formula	space group	theory	result
Ga3NaN3H	R3m	r2SCAN meta-GGA	r2SCAN phonon thermal conductivity in the a direction at 300 K from Boltzmann transport theory 47.33 W/(m·K); b-axis lattice thermal conductivity at 300 K from the Boltzmann transport equation with r2SCAN 47.33 W/(m·K); lattice thermal conductivity along [001] at 300 K obtained by solving the BTE with r2SCAN force constants 6.41 W/(m·K); phonon mean free path at 50% cumulative lattice thermal conductivity at 300 K (BTE, r2SCAN) 50.5 nm; direction-averaged phonon thermal conductivity of the isotopically pure crystal at 300 K from the Boltzmann transport equation with r2SCAN 36.23 W/(m·K); four-phonon contribution to the total scattering rate of heat-carrying phonons at 300 K (BTE, r2SCAN) 9.4 %
In4Ba2AsP3	P3m1	r2SCAN+rVV10	bulk modulus B0 54 GPa